Computed values

| Compound | Space group | Case | Method | Remark | Result |
|---|---|---|---|---|---|
| C15 NbCo₂ | Fd-3m | - | HSE | - | density of states within about 0.4 eV of the Fermi energy 0.872 states/eV per atom |
| Cd5CuZnSTe6 | P1 | middle pair | mBEEF | doubtful: it includes the strain energy of another functional's geometry | pair interaction energy (negative = attractive) -0.125 eV |
| BaTl₂Cr₂O₈ | R-3m | neutral Tl-on-Cr antisite defect, 26-atom cell | r²SCAN | - | average outward displacement of the defect's nearest neighbors 0.419 Å; maximum host-atom displacement 0.698 Å |
| CsTlO₂ | R-3m | (11-20) facet, 5.3 Å film | HSE | - | theoretical band gap 2.98 eV |
| Cd2HgTe3 | Cc | (010) surface, 20.7 Å film | r2SCAN+D3(BJ) | - | CBM depth below vacuum 4.33 eV |
| NiCl₂ | P6₃mc | 2D sheet, 1 layer | r2SCAN+rVV10+SOC | - | CBM depth below vacuum 5.00 eV |
| Ca₂CoNiN₂ | Pmmm | substitutional Os impurity at the Co site, 1 in 4 | HSE12s | - | maximum site-projected spin moment 2.307 μ_B |
| ScAg₈ | I4/mmm | (100) facet, 8.6 Å film | r²SCAN | - | surface energy per unit area 1.06 J/m2 |
| Ta4Mn | I4/m | - | MACE-MPA-0 (machine-learned potential) | - | Hill shear modulus 68.62 GPa; E_Hill 187.7 GPa; elastic constant C11 315.2 GPa; elastic constant C12 180.6 GPa; elastic constant C13 199.8 GPa; elastic constant C33 345.5 GPa |
| In₅AlAs₆ | P31m | neutral As monovacancy (site 1 of 3), 36-atom cell | r²SCAN | - | average outward displacement of the defect's nearest neighbors -0.189 Å; maximum host-atom displacement 0.665 Å |
| Ti6CuAl | P-6m2 | neutral Ti vacancy (site 1 of 2), 24-atom cell | r²SCAN | - | average outward displacement of the defect's nearest neighbors -0.058 Å; maximum host-atom displacement 0.256 Å |
| Sr₂Sn₃O₈ | C2/m | - | GGA-PBEsol | - | m_e* 0.35 m_0 |
| ZrRuAl | P31m | neutral Al monovacancy, 27-atom cell | r²SCAN | - | density of states within about 0.4 eV of the Fermi energy 0.638 states/eV per atom |
| Sr₃Nb₂O₇ | I4/mmm | substitutional vanadium impurity at the Nb site, 1 in 4 | r²SCAN | - | lattice parameter along the a axis 4.007 Å; unit cell dimension c 20.56 Å; mean distance between the dopant and its 6 nearest neighbours 2.035 Å; relative change in volume per atom -1.637 % |
| Ru2Cu7Al3 | P3m1 | Zn substituting for Cu (next to 4 Al and 10 Cu), 14.3% Zn | GGA-PBEsol | - | density of states within about 0.4 eV of the Fermi energy 0.526 states/eV per atom |
| YAu8Al2 | C2/m | (110) surface, 8.1 Å film | PET-OMAD-S (machine-learned potential) | - | surface energy per unit area 1.06 J/m2 |